First-principles data

* InB4N5 (space group Imm2): PET-MAD-S 1.6 (machine-learned potential) lowest ω_opt(Γ) (< 0 if imaginary) 157.6 1/cm
* ordered FeS0.25Te0.75 (space group P4mm), (001) biaxial strain, ε = +1.5%: r2SCAN+rVV10 average DOS within approximately ±0.2 eV of the Fermi level 0.751 states/eV per atom, spin polarization P close to the Fermi level -23.15 %, maximum spin magnetic moment on a single atom 3.042 Bohr magnetons
* AlHfN3Nb (space group P-3m1), ordered, space group P-3m1, 33% unlike pairs: HSE06 (remark: doubtful: it includes the strain energy of another functional's geometry) total energy with respect to the P3m1-ordered phase 26.16 meV per atom
* Cd5HgO6 (space group C2/m): PBEsol volume per atom 13 Å^3/atom
* NiPtRu6 (space group P4/nmm): r²SCAN volumetric mass density 13.27 g/cm³, mean nearest-neighbor separation 2.631 angstrom, a-axis length 3.769 angstrom, lattice parameter c 15.16 angstrom, ⟨dNN⟩ (Ru site, 12-fold coordination) 2.670 angstrom
* AuNb8 (space group I4/mmm), (001) biaxial strain, ε = -2%: PET-OMAD-S (machine-learned potential) E_strain 8.497 meV per atom, ⟨σ∥⟩ (tension positive) -4.074 GPa
* PdRuSi (space group P4/nmm): HSE06 (remark: doubtful: it includes the strain energy of another functional's geometry) formation energy -0.4 eV atom⁻¹
* InLuTe3 (space group Cmc2_1): r²SCAN (remark: doubtful: it includes the strain energy of another functional's geometry) formation energy -1.0 eV atom⁻¹